{"formula": "AlMnAg2Se4", "sg": "No. 82", "case": "300 K", "xc": "r²SCAN+rVV10", "median phonon mean free path for heat conduction [nm]": 23, "median group speed of heat-conducting phonon modes [km s⁻¹]": 1.4, "median phonon lifetime (heat-carrying modes) [ps]": 14}
{"formula": "CdGdCsSe3", "sg": "No. 63", "case": "300 K", "xc": "r²SCAN+rVV10", "median phonon mean free path for heat conduction [nm]": 13, "median group speed of heat-conducting phonon modes [km s⁻¹]": 1.4, "median phonon lifetime (heat-carrying modes) [ps]": 10}